PBEsol run on WMoGe4, (110) film, about 9 Å thick, with Ta for the outermost Mo finished: workfunction = 4.3 eV
HISS run on (010) MgCdSSe surface in Pmc2_1, 7.2 Å thick finished: calculated min. direct gap = 3.362 eV
HSE06+SOC run on LiBaP in P-6m2 finished: calculated max. energy gap near E_F = 1.464 eV, calculated occupied-unoccupied gap = 1.464 eV
r2SCAN run on TiCo8 in I4/mmm (remark: doubtful) finished: formation energy from the elements = -0.1 eV atom⁻¹
PBEsol run on Nb4AlB in P4/mcc (remark: without LO-TO splitting) finished: highest Γ-point phonon frequency = 561 cm^-1
mBJ run on Li2CdSiO4 in Pmn2_1 finished: calculated max. energy gap near E_F = 5.059 eV, calculated occupied-unoccupied gap = 5.059 eV
SCAN+rVV10 run on Sb4Te3 in R-3m, Ti substituting for Sb (6-fold site), 1 in 16 (remark: doubtful: it includes the strain energy of another functional's geometry) finished: substitution energy = -1.3 eV
r2SCAN run on Sc3RhGa3Si2 in P31m, La substitutional on Sc, 1/9 substitution finished: substitution energy = 1.0 eV
SevenNet-0 (machine-learned potential) run on MgSc2Hf in P4/mmm (remark: without LO-TO splitting) finished: highest Γ-point phonon frequency = 164 cm^-1
PET-OMat-S (machine-learned potential) run on Cs2Pd3S4 in Fmmm, (110) surface, 10.8 Å film finished: surface formation energy = 0.6 J/m²
LDA run on (11-20) SnSi3CGe3 surface in R3m, 5.7 Å thick finished: surface formation energy = 1.3 J/m²
RS-DDH run on ScIn2AlN4 in R-3m, neutral N vacancy (next to 3 In and 3 Sc), simulation box of 32 atoms (remark: doubtful) finished: total spin magnetic moment of the cell = 0.500 μB, largest on-site spin moment = 0.052 μB